Computed values

With DFT-PBEsol, we obtain for a slab cut parallel to the (001) plane of Nb1 Pt3 Rh1 (~8 Å slab cut parallel to {110} of the tetragonal parent structure, with V occupying the outermost Nb sites) a mean nearest-neighbour distance of 2.582 Å, a thickness between the outermost atoms of 5.711 Å and a shortest interatomic distance between a substituted site and the remainder of the film of 2.510 Å. With DFT-r2SCAN, we obtain for a (110)-oriented surface of Ag4 La5 Y1 (P4/mmm) (10.6 Å slab) a mean nearest-neighbour distance of 3.164 Å, a film thickness (nucleus to nucleus) of 8.367 Å and a minimum nearest-neighbour distance of 3.097 Å. Calculations on a (010)-oriented surface of Ca6 F1 O5 (C2/m) (15.2 Å slab) with DFT-r2SCAN yield a mean nearest-neighbour distance of 2.296 Å, a film thickness (nucleus to nucleus) of 14.31 Å and a minimum nearest-neighbour distance of 2.170 Å. Calculations on a (100)-oriented surface of As1 Ga1 In4 Sb4 (I-4m2) (4.5 Å slab) with DFT-r2SCAN yield a mean nearest-neighbour distance of 2.693 Å, a film thickness (nucleus to nucleus) of 3.285 Å and a minimum nearest-neighbour distance of 2.586 Å. With DFT-r2SCAN, we obtain for the (110) surface of Zr4Zn3Al (P4/mmm) (10.8 Å film) a mean nearest-neighbour distance of 2.861 Å, a film thickness (nucleus to nucleus) of 8.956 Å and a minimum nearest-neighbour distance of 2.812 Å. With DFT-r2SCAN, we obtain for a (001)-oriented surface of Au1 Pd8 Sn2 (Immm) (17.9 Å slab) a mean nearest-neighbour distance of 2.696 Å, a film thickness (nucleus to nucleus) of 16.38 Å and a minimum nearest-neighbour distance of 2.621 Å. With DFT-r2SCAN, we obtain for the (100) surface of YTi2Ir2 (I4/mmm) (8.4 Å film) a mean nearest-neighbour distance of 2.536 Å, a film thickness (nucleus to nucleus) of 6.348 Å and a minimum nearest-neighbour distance of 2.366 Å. Calculations on a (010)-oriented surface of Co1 In2 (Fddd) (4.7 Å slab) with DFT-PBEsol yield a mean nearest-neighbour distance of 2.489 Å, a film thickness (nucleus to nucleus) of 3.603 Å and a minimum nearest-neighbour distance of 2.242 Å. Calculations on a (110)-oriented surface of Ga2 Ir1 Sc1 (Cmcm) (7.7 Å slab) with DFT-r2SCAN yield a mean nearest-neighbour distance of 2.522 Å, a film thickness (nucleus to nucleus) of 6.374 Å and a minimum nearest-neighbour distance of 2.482 Å. With DFT-r2SCAN, we obtain for a (010)-oriented surface of Hf1 Mo1 Sb4 (Cm) (7.2 Å slab) a mean nearest-neighbour distance of 2.791 Å, a film thickness (nucleus to nucleus) of 5.942 Å and a minimum nearest-neighbour distance of 2.663 Å. Calculations on a (100)-oriented surface of Ge3 Ru4 Ti1 (I4/mmm) (4.2 Å slab) with DFT-r2SCAN yield a mean nearest-neighbour distance of 2.501 Å, a film thickness (nucleus to nucleus) of 2.468 Å and a minimum nearest-neighbour distance of 2.493 Å. With DFT-HSE06, we obtain for a (010)-oriented surface of O6 Sr2 Ta1 Y1 (P21/c) (5.9 Å slab) a mean nearest-neighbour distance of 2.041 Å, a film thickness (nucleus to nucleus) of 4.880 Å and a minimum nearest-neighbour distance of 1.855 Å. Calculations on a (11-20)-oriented surface of F1 Se1 Y1 (P63/mmc) (9.9 Å slab) with DFT-HSE06 yield a mean nearest-neighbour distance of 2.402 Å, a film thickness (nucleus to nucleus) of 10.29 Å and a minimum nearest-neighbour distance of 1.978 Å. Calculations on the (100) surface of K2NaScF6 (I4/m) (8.9 Å film) with DFT-HSE06 yield a mean nearest-neighbour distance of 2.117 Å, a film thickness (nucleus to nucleus) of 8.321 Å and a minimum nearest-neighbour distance of 1.927 Å. With DFT-HSE06, we obtain for a (010)-oriented surface of Ba5 Bi2 O2 (C2/m) (8.3 Å slab) a mean nearest-neighbour distance of 2.678 Å, a film thickness (nucleus to nucleus) of 6.200 Å and a minimum nearest-neighbour distance of 2.363 Å. With DFT-r2SCAN, we obtain for a (100)-oriented surface of Al1 Mg2 Pd5 (Pbam) (13.5 Å slab) a mean nearest-neighbour distance of 2.576 Å, a film thickness (nucleus to nucleus) of 12.56 Å and a minimum nearest-neighbour distance of 2.493 Å. With DFT-r2SCAN, we obtain for a (11-20)-oriented surface of Ba2 Rh1 (P-3m1) (4.4 Å slab) a mean nearest-neighbour distance of 2.841 Å, a film thickness (nucleus to nucleus) of 3.968 Å and a minimum nearest-neighbour distance of 2.709 Å. Calculations on a (001)-oriented surface of Au1 Fe1 Pd3 (C2/c) (9.0 Å slab) with DFT-PBEsol yield a mean nearest-neighbour distance of 2.655 Å, a film thickness (nucleus to nucleus) of 6.943 Å and a minimum nearest-neighbour distance of 2.584 Å. With DFT-r2SCAN, we obtain for a (110)-oriented surface of Ge1 In1 Ni1 (F-43m) (6.3 Å slab) a mean nearest-neighbour distance of 2.520 Å, a film thickness (nucleus to nucleus) of 4.521 Å and a minimum nearest-neighbour distance of 2.463 Å. Calculations on a (010)-oriented surface of Co1 Ge1 V1 (Pnma) (5.5 Å slab) with DFT-r2SCAN (remark: doubtful) yield a mean nearest-neighbour distance of 2.393 Å, a film thickness (nucleus to nucleus) of 4.199 Å and a minimum nearest-neighbour distance of 2.306 Å. With DFT-PBEsol, we obtain for a slab cut parallel to the (010) plane of Ir2 Mn1 Te6 (~8 Å thick, indexed on the ordered crystal's axes, outermost Ir replaced by Rh) a mean nearest-neighbour distance of 2.534 Å, a thickness between the outermost atoms of 5.981 Å and a shortest interatomic distance between a substituted site and the remainder of the film of 2.479 Å. With DFT-r2SCAN, we obtain for a (010)-oriented surface of Au2 Se4 Sn1 Sr1 (I222) (15.8 Å slab) a mean nearest-neighbour distance of 2.545 Å, a film thickness (nucleus to nucleus) of 14.99 Å and a minimum nearest-neighbour distance of 2.437 Å. With DFT-r2SCAN, we obtain for a (10-11)-oriented surface of Ga8 Pt6 Si1 (R-3) (11.7 Å slab) a mean nearest-neighbour distance of 2.471 Å, a film thickness (nucleus to nucleus) of 11.05 Å and a minimum nearest-neighbour distance of 2.395 Å. With DFT-PBEsol, we obtain for the (11-20) surface of RbHgTlCl6 (P312) (13.6 Å film) a mean nearest-neighbour distance of 2.522 Å, a film thickness (nucleus to nucleus) of 13.35 Å and a minimum nearest-neighbour distance of 2.298 Å.